Simulation summary

[r²SCANh] Tl3AsSe3 [R3m], r2SCAN+rVV10 optimized structure: calculated Eg (direct) = 1.19 eV [lab value: band gap = 1.3 eV]